Simulation summary

| crystal | symmetry | case | theory | remark | result |
|---|---|---|---|---|---|
| InGe2 | C2/m, no. 12 | - | HSE06 | - | theoretical bandgap energy 0.00 eV |
| W2SnSeS4Te | Cm, no. 8 | - | LDA | doubtful: it includes the strain energy of another functional's geometry | formation energy per atom -0.45 eV/atom |
| Sn3WSSe7 | Pm, no. 6 | - | r²SCAN+rVV10 | - | volumetric mass density 6.248 g cm⁻³; average nearest-neighbor distance ⟨dNN⟩ 2.601 angstrom; a 6.559 angstrom; b lattice parameter 3.661 angstrom; lattice parameter c 12.65 angstrom; conventional unit cell angle β 100.4 ° |
| Sr3InO | Pm-3m | - | BEEF-vdW | - | theoretical bandgap energy 0.00 eV |
| Mo4Cu | I4/m, no. 87 | at the lattice parameters of Mo4Ag | rev-vdW-DF2 | - | density of states within about 0.2 eV of the Fermi energy 0.954 states/eV per atom |
| CaGeN | P4/nmm, no. 129 | uniaxially strained by +3% along [001] | WC | without LO-TO splitting | top zone-centre optical mode 664 cm⁻¹ |
| ScInAl2N4 | P2/m, no. 10 | - | PET-MAD-S 1.6 (machine-learned potential) | - | wavenumber of the lowest-lying optical phonon at the Brillouin zone centre (negative if imaginary) 175.7 cm⁻¹; mean κ_lat (T = 300 K) 14.88 W/mK; mean phonon thermal conductivity κph at 300 K, excluding phonon-isotope scattering 14.90 W/mK |
| HgZn2S2Te | Imm2, no. 44 | - | PET-MAD-S 1.6 (machine-learned potential) | - | modulus of rigidity (Hill average) 22.50 GPa; Young's modulus E in the Hill approximation 59.89 GPa; isotropic Poisson ratio (VRH) 0.331; speed of sound (longitudinal, polycrystalline) 3.873 km s⁻¹; vt (polycrystal) 1.946 km s⁻¹; Debye temperature (elastic) 224.1 K |